Computed values

At the PBE0-D3(BJ)//ωB97X-D3(BJ) level, the gas-phase dissociative electron attachment e⁻ + AsMe2(NiPr2) → AsMe(NiPr2) + CH3⁻ (remark: not checked against measurements) shows a thermodynamic threshold (T = 0 K) of 2.63 eV. According to PBEsol ΔSCF on r²SCAN+rVV10 geometries, a C atom (bonded to 3 F and I) of intact adsorbed CF3I on uncovered (111) face of copper (adsorbed at an areal density of 1.14/nm²) (remark: not checked against measurements) has a vacuum-referenced C 1s BE shift (adsorbate-free substrate's work function added) from the gas-phase CF3I value for C with bonds to 3 F and I of -4.34 eV. At the HSE06 level, a defect pair of a vanadium dopant on a silicon site and a silicon-on-carbon antisite defect in 4H-silicon carbide (space group #186) (4H polytype, charge -1, spin 1, on the quasi-cubic site of C and the quasi-cubic site of Si, about C3v symmetry, nucleus: Si with 3 C at 1.88 to 1.89 Å and 1 Si at 2.17 Å, 3.78 Å from the atom with the most spin, mean of 3 alike) (remark: the isotropic part lacks core polarization) shows a ²⁹Si Fermi contact term of -11.1 MHz and an axial component b of the ²⁹Si hyperfine tensor (A∥ = a + 2b) of -0.87 MHz. At the ωB97X-D3(BJ) level, the reactant complex (RC) for the ligand-exchange reaction CuI + Al(CH3)2Cl → CuCl + Al(CH3)2I in the gas phase (singlet state) shows a d(Al–I) for the bond formed by the reaction of 2.75 Å and an Al-I Mayer bond order (bond formed by the reaction) of 0.51. According to ωB97X-D3(BJ), the gas-phase insertion pathway from TiF4 + GeH2 to Ti(GeH2F)F3 (remark: the bond is only partly broken in the product) has a Ti–F distance in the product (broken bond) of 2.09 Å, a Ti–F Mayer bond order in the product (broken bond) of 0.35, a new Ti–Ge bond length in the product of 2.52 Å, a Mayer bond order of the product's new titanium–germanium bond of 0.87, a new Ge–F bond length in the product of 1.90 Å and a Mayer bond order of the product's new germanium–fluorine bond of 0.54. According to r²SCAN-D4/SMD//B3LYP-D4, the breaking of the Ta-O bond in a cluster model of Ta2O5, TaO(OH)2-OTaO(OH)2, on reaction with HF2⁻ in the aqueous phase (6 additional explicit waters, etchant concentration 1 mol/L, via initial coordination of the entering group to the metal) (remark: this method missed its lab check; no saddle was found, so a constrained structure stands in for it; includes the metal's uptake of water; the metal may hold too few waters; forms with a further bridge, which can be much lower, were left out) has a Gibbs free energy change at 25 °C on going from the separated reactants to transition state 4 (breaking of the Ta-O bond) of -101.0 kJ/mol. At the r²SCAN + harmonic transition-state theory level, diffusion of interstitial chlorine in MoN (molybdenum mononitride) (space group #62) (in its stable configuration Cl displaces N and occupies its site, along [010], where diffusion is fastest, HCl and H2 partial pressures of 1 bar each, dilute limit assumed, compound formation neglected) (remark: not checked against measurements; the defect's cell may have distorted, which slightly raises its energy; the small cell strains the interstitial, raising its energy; the small cell strains the saddle, raising its energy; an unconverged hop may be higher; a lower path may have been missed) shows a log₁₀ of the permeability Φ (atoms m⁻¹ s⁻¹) at 100 °C of -141.1, a log₁₀ of the permeability Φ (atoms m⁻¹ s⁻¹) at 400 °C of -70.8 and a log₁₀ of the permeability Φ (atoms m⁻¹ s⁻¹) at 800 °C of -38.1. At the RPBE level, F at the coincidence interface of Cu(111) with Ti(0001) (one solute atom per 0.66 nm², matched at 4:3 surface cells, rotated by 30°, Ti strained by -0.6% and -0.6%) (remark: not checked against measurements; an idealized interface, with no sites tried inside the Ti) shows a segregation energy at the preferred site with respect to the substitutional position in bulk Cu (negative = exothermic) of -2.26 eV. At the optB88-vdW//rev-vdW-DF2 level, tmeda adsorbed on Al-terminated Ni2Al3(10-11) (tmeda: tetramethylethylenediamine) (remark: the same calculation in rev-vdW-DF2 missed its lab check on binding energies) shows a ΔG_ads (harmonic approximation, 200 °C, 10 Pa) of -0.17 eV, a ΔG_ads (harmonic approximation, 300 °C, 10 Pa) of 0.13 eV and a ΔG_ads (harmonic approximation, 400 °C, 10 Pa) of 0.43 eV. At the r2SCAN level, an In atom (bonded to 5 O; 3.55 Å from the defect) at interstitial H (charge -1; as a hydroxyl; nearest metals In at 2.5 Å, In at 2.6 Å, In at 2.8 Å, In at 3.0 Å and In at 3.3 Å) in amorphous indium gallium oxide with an atomic In:Ga ratio of 3:1 (remark: such values missed their lab check, which had only other elements; a learned potential made the glass; it may ionize in a larger cell; metals trap two of the electrons, and in HSE06 such forms are almost never as stable as charge +1) shows a C_Q(¹¹⁵In) of -254 MHz and a quadrupolar asymmetry parameter η_Q of 0.76. At the r2SCAN level, an H atom (of a hydroxyl; nearest O at 0.981 and 1.77 Å; its O has Ga at 1.90 Å (which has 5 O), In at 2.19 Å (5 O)) at interstitial H (charge -1; as a hydroxyl; nearest metals Ga at 2.3 Å, Ga at 2.4 Å, In at 2.6 Å, In at 2.8 Å and Ga at 3.0 Å) in amorphous indium gallium oxide with an atomic In:Ga ratio of 2:1 (remark: such values missed their lab check, which had only other elements; a learned potential made the glass; it may ionize in a larger cell; metals trap two of the electrons, and in HSE06 such forms are almost never as stable as charge +1; includes a lasting rearrangement of the glass) shows a ²H quadrupole coupling constant C_Q of 0.240 MHz and a quadrupolar asymmetry parameter η_Q of 0.08. At the r²SCAN on HSE06 geometries level, a defect pair of a nitrogen dopant on an oxygen site and a nitrogen dopant on an oxygen site in A-type lanthanum oxide (charge -1, spin 1/2, on the O site with 6 La at a mean 2.73 Å and the O site with 4 La at a mean 2.39 Å, about Cs symmetry, nucleus: N with 6 La at 2.73 to 2.79 Å, 1 O at 3.07 Å and 1 N at 3.12 Å, part of the defect and with the most spin) (remark: this charge is never the stable one) shows a ¹⁴N nuclear quadrupole coupling constant of 5.85 MHz and a spin density integrated over the atom's Voronoi cell of 0.836 electrons.